First-principles data

an unsupported (111) nanosheet comprising 8 cationic layers of orthorhombic Pca21-Hf0.5Zr0.5O2 (polar axis c, Hf and Zr in alternate planes, with 1 × (OH⁻ added on the positive face and H⁺ added on the negative face) per 45 Å² cell) was studied in one-shot HSE06 on r2SCAN+rVV10 orbitals and geometries (remark: not checked against measurements; sensitive to the arrangement of H; the k-mesh can miss a band edge), where its electron affinity E_vac − E_C (bulk E_C, surface with positive bound polarization charge) equals 2.06 eV and its EA (bulk band edge, negative polar face) equals 1.27 eV. an unsupported (001) nanosheet comprising 6 cationic layers of m-ZrO2 (P21/c) (with 4 H2O taken up on each face per 27 Å² cell) was studied in r2SCAN+rVV10 (remark: not checked against measurements; some molecules are loosely bound and turn easily; sensitive to the arrangement of H; the k-mesh can miss a band edge), where its bulk-referenced electron affinity (average of the two surfaces) equals 2.69 eV.